Task: estimate the DFT-r2SCAN result for GaO₃Rb₃ in C2/m, no. 12.
Answer: electron Fröhlich coupling constant 3.01, polaron binding energy for electrons 109 meV, polaron-renormalized electron effective mass 0.73 m₀, hole polaron coupling constant (Froehlich alpha) 14.8 and effective longitudinal optical phonon frequency 35 meV

Task: estimate the r²SCAN+U+rVV10 result for Br₆MnRb₄ in R-3c, no. 167.
Answer: Rb-projected mean phonon frequency 73 cm⁻¹, Mn-projected mean phonon frequency 134 cm⁻¹ and Br-projected mean phonon frequency 88 cm⁻¹